{"compound": "first-order saddle point on the gas-phase ligand-exchange pathway from W(CH3)6 + SiH2Cl2 to W(CH3)5Cl + SiH2ClCH3", "system": "S = 0 pathway", "method": "ωB97X-D3(BJ)", "r_Si–C (forming bond) [Å]": 2.10, "MBO of the forming Si–C bond": 0.71}